Calculated properties

Within HSE06, a complex of a Li-on-Ga substitution and an O-on-N substitution in wurtzite gallium nitride in P6₃mc (charge +1, spin 1, about C1 symmetry, nucleus: Ga with 4 N at 1.93 to 1.95 Å, 1.95 Å from the atom with the most spin, the 3rd highest in isotropic coupling's size of 3 such) (remark: the isotropic part lacks core polarization) is found to have a ⁶⁹Ga principal hyperfine coupling constant (smallest in magnitude) of -48.9 MHz, an intermediate-magnitude principal value of the ⁶⁹Ga hyperfine tensor of -51.4 MHz and a gallium-69 hyperfine parameter along the principal axis of strongest coupling of -52.3 MHz.

Within HSE06, a complex of As on the Ga site and a Sn-on-Ga substitution in zinc blende gallium arsenide in F4̄3m (charge 0, spin 1/2, about Cs symmetry, nucleus: Ga with 4 As at 2.45 to 2.46 Å, 8.1 Å from the atom with the most spin, mean of 2 alike) (remark: the isotropic part lacks core polarization) is found to have a ⁶⁹Ga principal hyperfine coupling constant (smallest in magnitude) of 41.9 MHz, an intermediate-magnitude principal value of the ⁶⁹Ga hyperfine tensor of 42.0 MHz and a gallium-69 hyperfine parameter along the principal axis of strongest coupling of 44.5 MHz.

Within HSE06, an oxygen divacancy in monoclinic gallium oxide (charge +1, spin 1/2, on the O site with 3 Ga at a mean 1.91 Å and the O site with 3 Ga at a mean 1.87 Å, about C1 symmetry, nucleus: Ga with 3 O at 1.87 to 1.91 Å and 1 Ga at 2.56 Å, 2.56 Å from the atom with the most spin) (remark: this charge is never the stable one; the isotropic part lacks core polarization) is found to have a ⁶⁹Ga principal hyperfine coupling constant (smallest in magnitude) of 853 MHz, an intermediate-magnitude principal value of the ⁶⁹Ga hyperfine tensor of 858 MHz and a gallium-69 hyperfine parameter along the principal axis of strongest coupling of 937 MHz.

Within HSE06, Tc on Ga's site in zinc-blende GaP in F-43m (charge -1, spin 1/2, about C3v symmetry, nucleus: Ga with 4 P at 2.37 Å, 3.81 Å from the atom with the most spin, mean of 6 alike) (remark: the isotropic part lacks core polarization) is found to have a ⁶⁹Ga principal hyperfine coupling constant (smallest in magnitude) of 24.2 MHz, an intermediate-magnitude principal value of the ⁶⁹Ga hyperfine tensor of 24.8 MHz and a gallium-69 hyperfine parameter along the principal axis of strongest coupling of 27.6 MHz.